Compound	Space group	System	Theory	Remark	Average electron effective mass [mₑ]
Ga<sub>2</sub>Ge<sub>4</sub>O<sub>11</sub>	P-1, triclinic	-	DFT (LDA)	-	0.37
SrPbTi<sub>2</sub>O<sub>6</sub>	P4/mmm, tetragonal	-1.2% (001) biaxial strain	RPBE	doubtful	0.64
LaScS<sub>3</sub>	Pnma, orthorhombic	-	DFT (PBE)	-	0.68
InGa<sub>2</sub>N<sub>3</sub>	P3m1, trigonal	shear strain of +4.5% between the [11-20] and [0001] directions	PW91	doubtful: the differences between the cells may be largely numerical noise or rounding	0.09
Sr<sub>2</sub>HfSnO<sub>6</sub>	Fm-3m, cubic	at 6 gigapascals	DFT (r2SCAN)	-	0.37
CSi2O6	C2	-	DFT (LDA)	-	0.55
PbSnS<sub>2</sub>	-	atomically thin sheet, +0.75% equibiaxial in-plane strain	DFT (PBE)	doubtful	0.22
ordered Zr<sub>0.5</sub>Hf<sub>0.5</sub>O<sub>2</sub>	Pnc2, orthorhombic	-	DFT (LDA)	-	1.22
BaS<sub>2</sub>	C2/c, monoclinic	shear strain of +6.75% between the [100] and [010] directions	AM05	doubtful	0.45
Ga<sub>4</sub>Al<sub>2</sub>P<sub>3</sub>As<sub>3</sub>	P3m1, trigonal	uniaxial strain ∥ [11-20]: +1%, transverse dimensions constant	DFT (PBEsol)	-	0.11
ordered Cd<sub>0.5</sub>Hg<sub>0.25</sub>Zn<sub>0.25</sub>S	P3m1, trigonal	-	r2SCAN+rVV10	-	0.13
BaSnF6 (barium hexafluorostannate)	R-3	+1.5% biaxial strain in the (0001) plane, other dimensions held	DFT (r2SCAN)	-	0.64
AlF3	Pm-3m	-2% biaxial strain in the (001) plane	DFT (LDA)	-	0.57
LaSc5Al2O12	Cm	-	DFT (PBEsol)	-	3.20
Gd<sub>3</sub>YNi<sub>4</sub>Sb<sub>4</sub>	P-43m, cubic	at 12 gigapascals	DFT (PBEsol)	-	0.70
ordered Hf<sub>0.5</sub>Zr<sub>0.25</sub>Ti<sub>0.25</sub>S<sub>2</sub>	P-42m, tetragonal	at 5 gigapascals	GLLB-SC	doubtful	0.72
MoS<sub>2</sub>	-	atomically thin sheet	rev-vdW-DF2	-	0.46
Pb2ZrTiO6	R3m	-1% uniaxial strain along [0001]	AM05	-	1.15
K<sub>2</sub>CaC<sub>2</sub>O<sub>6</sub>	R-3m, rhombohedral	-1.5% (0001) biaxial strain	DFT (r2SCAN)	-	0.79
rock-salt CsF	Fm-3m	-	DFT (r2SCAN)	-	0.42
Ga2Al2As3Sb	Pm	-	DFT (PBEsol)	-	0.07
ordered Ge<sub>0.5</sub>Si<sub>0.5</sub>O<sub>2</sub>	Cmmm, orthorhombic	-	SCAN	-	0.35
orthorhombic ZnSiN2	Pna21	-	DFT (LDA)	-	0.36
ZrSn2S3Se3	Cm	-	DFT (LDA)	doubtful: the gap is so narrow that the bands may be inverted	0.69
ordered MoS<sub>0.25</sub>Se<sub>1.75</sub>	Pm, monoclinic	-	DFT (LDA)	doubtful	0.63
GeCrTe<sub>3</sub>	-	atomically thin sheet	DFT (PBE)	-	0.63
zinc-blende SnC	F-43m	-	DFT (PBEsol)	-	0.08
SnWO<sub>5</sub>	Pmn2<sub>1</sub>, orthorhombic	-	DFT (r2SCAN)	-	0.72
Ruddlesden-Popper Ba<sub>3</sub>Zr<sub>2</sub>S<sub>7</sub>	I4/mmm, tetragonal	-2.4% (001) biaxial strain	DFT (PBE)	-	0.22
Li<sub>2</sub>SiO<sub>3</sub>	Cmc2<sub>1</sub>, orthorhombic	-2.4% (100) biaxial strain, out-of-plane dimension fixed	DFT (LDA)	-	0.58
Ga<sub>4</sub>NP<sub>3</sub>	P-4m2, tetragonal	shear strain of +2.25% between the [100] and [001] directions	DFT (PBE)	-	0.08
Mg<sub>2</sub>TlAlCl<sub>8</sub>	Cmmm, orthorhombic	at 0.5 gigapascals	DFT (PBEsol)	-	0.55